Simulation summary

monoclinic HfTa₂NbC₄ (P2/m, no. 10) | DFT (r2SCAN) | atomic volume 11.4 Å³/atom